α-cristobalite SiO2(101) at a hydroxyl coverage of 4.9 nm⁻² (one OH per silanol Si), reaction O-AlMe(OiPr)* + H2O2 → O-Al(OMe)(OiPr)* + H2O (oxidant's insertion; following O-H* + AlMe2(OiPr) → O-AlMe(OiPr)* + CH4; the grafted Al is bonded to one O and one OH of the surface), A_cell = 1.63 nm²
functional: transition-state theory on HSE06-D3(BJ)//r2SCAN+rVV10
remark: not checked against measurements
log10 of the rate constant of crossing the barrier in s⁻¹ (from the adsorbed state, 300 °C): 0.7
log10 of the rate constant of crossing the barrier in s⁻¹ (from the adsorbed state, 400 °C): 2.8